compound; space group; case; theory; monolayer VBM Se(p) fraction [%]; Bi s-projected share of the lowest unoccupied states of the isolated monolayer [%]; relative Bi-p weight at the conduction band edge of the isolated layer [%]; In s-projected share of the lowest unoccupied states of the isolated monolayer [%]; relative In-p weight at the conduction band edge of the isolated layer [%]; Se s-projected share of the lowest unoccupied states of the isolated monolayer [%]
bismuth indium selenide BiInSe2; #11; orbitals: Bi In Se; r2SCAN+rVV10; 53; 0.00; 52; 1; 20; 13